First-principles data

Crystal & Space group & Theory & Remark & Formation energy referenced to the R$\bar{3}$m phases of Ca$_{3}$Cu$_{7}$Zn$_{2}$ and Ca$_{3}$Cu$_{7}$Mg$_{2}$ [meV/atom] \\
\hline
Ca$_{3}$Cu$_{7}$MgZn & R3m & DFT (LDA) & doubtful: it includes the strain energy of another functional's geometry & -3.087 \\